DFT results

We ran Boltzmann equation in PET-MAD, on a structure that the potential relaxed and DFT didn't on AlMgNa₄As₃ (P-1) (temperature: 300) and found that its phonon ⟨Γ/ω⟩ at 300 K (MLIP, BTE) is 8.36 %.
When ZnCd₃Au₄ (P4/mmm) is calculated with r2SCAN, the mean atomic volume is 18.1 Å³ per atom.
When Zn₄Si (I4/m) is calculated with G₀W₀@r2SCAN, the inelastic lifetime τ of 2 eV electrons in the G0W0 approximation is 19.0 fs, the inelastic mean free path of electrons at 2 eV from one-shot GW is 24.5 nm, the inelastic mean free path of electrons at 5 eV from one-shot GW is 4.6 nm, the hot-hole lifetime at 2 eV (G0W0) is 13.9 fs and the G0W0 hole inelastic mean free path at 2 eV is 15.4 nm.
When BIT (I-43d) (carriers: electrons) is calculated with HSE06, the minimum eigenvalue of the electron effective mass tensor at the HSE06 level is 4.21 m_e, the HSE06 electron effective mass along the heaviest direction is 4.21 m_e, the assured conduction-band density of states effective mass at the HSE06 level is 3.72 m_e, the HSE06 Fermi surface complexity factor for electrons is 1.1, the assured N_v*K* for electrons (HSE06) is 1.1 and the HSE06 minimum direct CB1–CB2 splitting near the CBM is 0.03 eV.
We ran r2SCAN on Co₂CaSrN₂ (P4/mmm) and found that its mean atomic volume is 16.3 Å³ per atom.
We ran a thermal average over PBEsol's bands (fitted to HSE06's, with spin-orbit coupling) on Be₂CuBS₄ (I-42m) (carriers: electrons) and found that its electron conductivity effective mass (HSE06) is 0.444 m_e.
We ran r2SCAN on Mn₄GeSi₃ (R3) and found that its mean atomic volume is 12.2 Å³ per atom.
We ran r2SCAN on Ga2AlN3 (P3m1) and found that its bulk elastic modulus is 202 GPa.